NbW$_{3}$CrN$_{5}$ [P3m1], -1.5% (0001) biaxial strain; PBE; volume 10 Å³/atom
CoNiAl [Cm], -2% (001) biaxial strain; PET-OMat-S (machine-learned potential); volume 11 Å³/atom
NbMoS$_{2}$Se$_{2}$ [P3m1], -2.4% (0001) biaxial strain; LDA; density of states within about 0.2 eV of the Fermi level 0.463 states/eV per atom
PtNi3Si4 [Pm], +1% biaxial strain in the (001) plane, other dimensions held; PBE; computed band gap 0.0 eV
ordered In0.5Ga0.5AlO3 [#8], uniaxial strain ε = -3% along [100]; PBEsol; longest distance from In to its first shell of neighbours 2.182 Å; mean transverse strain 0.824 %
GaAlBN$_{3}$ [P$\bar{3}$m1]; LDA; mean electron effective mass 0.86 m_e
Ba$_{2}$YCo$_{4}$O$_{8}$ [Cmmm]; PBE; net magnetic moment 0.5 μB/atom
WMoS$_{4}$, freestanding sheet, uniaxially strained in-plane by +1.5%, normal to a shortest lattice vector, remaining dimensions unchanged; PET-MAD-S 1.6 (machine-learned potential); energy relative to the unstrained cell 2.837 meV/atom; uniaxial stress, positive in tension 2.051 N/m
Fe$_{4}$CoPtNi$_{2}$ [P4/mmm]; WC; density of states within about 0.2 eV of the Fermi level 0.941 states/eV per atom; spin polarisation near the Fermi level -18.58 %; largest spin moment on one atom 2.593 μB
Sc$_{3}$Y$_{2}$GaN$_{6}$ [R3], keeping the Sc$_{3}$In$_{2}$GaN$_{6}$ lattice; HSE06; computed band gap 4.1 eV
InGaPAs [P3m1]; PBE; lattice constant a 4.120 Å; lattice constant c 13.68 Å; density 4.796 g/cm³; mean distance to the nearest neighbour 2.508 Å
ScCu$_{3}$In$_{2}$O$_{6}$ [C2/m], -0.75% [100] uniaxial strain; PBE; energy relative to the unstrained cell 0.456 meV/atom; uniaxial stress, positive in tension -1.356 GPa
TiSnS$_{4}$ [Imma], -1% [001] uniaxial strain; LDA; computed band gap 0.0 eV
Mg$_{7}$ZnO$_{8}$ [Cmmm], -2.25% [100] uniaxial strain; mBJ; computed smallest direct gap 6.161 eV
MgLaNi$_{2}$S$_{6}$ [Fm$\bar{3}$m]; PET-OMat-S (machine-learned potential); formation energy -0.6 eV/atom
Mg$_{4}$Bi$_{2}$Se [P4/mmm]; PBEsol; formation energy -0.2 eV/atom
ThOTe [P4/nmm]; SevenNet-l3i5 (machine-learned potential); elastic constant C44 42.66 GPa; Poisson's ratio (Hill average) 0.288; longitudinal speed of sound in a polycrystal 3.553 km/s; transverse speed of sound in a polycrystal 1.937 km/s; elastic Debye temperature 229.6 K
Sb$_{2}$SeTe$_{2}$, freestanding sheet, both in-plane lattice constants changed by +4.8%; PW91; electron affinity 5.2 eV
SiSn [Cm]; PBEsol; volume 27 Å³/atom
BaCa$_{3}$Al$_{2}$Nb$_{2}$O$_{12}$ [I4mm]; PBEsol; computed band gap 1.0 eV
hexagonal ZnTe [P6$_{3}$mc]; Stillinger-Weber (force field); elastic constant C44 18.48 GPa; Poisson's ratio (Hill average) 0.327; longitudinal speed of sound in a polycrystal 3.719 km/s; transverse speed of sound in a polycrystal 1.887 km/s; elastic Debye temperature 206.5 K; vs expt.: ZnTe (F-43m): Poisson's ratio 0.3, longitudinal speed of sound 3.8 km/s (298 K), Debye temperature 220 K
SnGe [I$\bar{4}$m2], +1.6% (001) biaxial strain; r2SCAN; strain normal to the (001) plane -1.401 %
Ta$_{2}$Nb$_{3}$C$_{5}$ [C2/m]; PBEsol; volume 11 Å³/atom
MoSeTe, sheet, +1.2% biaxial strain in its plane; PBE (remark: without LO-TO splitting); highest zone-center phonon frequency 312 cm-1